Simulation summary

DFT-HSE06 run on ScTlGeBr6 (P312), (11-20) surface, 3.5 Å film finished: mean distance to the closest neighbouring atom = 2.549 Å, vertical distance between the film's topmost and bottommost nuclei = 3.324 Å, shortest nearest-neighbor distance = 2.422 Å
DFT-PBEsol run on IrCo4Pt (C2) finished: magnetic moment = 1.15 μB/atom
DFT-r2SCAN run on MnCu2Ge (Cmcm, #63) (remark: doubtful) finished: volumetric mass density = 8.059 g/cc, length of lattice vector b = 9.570 Å, mean separation ⟨d⟩ between manganese and its 12 closest neighbors = 2.658 Å
vdW-DF-C09 run on LaScPt2Ge2 (P-3m1, #164), (10-10)-oriented surface, d_slab = 7.6 Å (remark: doubtful: it includes the strain energy of another functional's geometry) finished: surface formation energy = 1.98 J/m²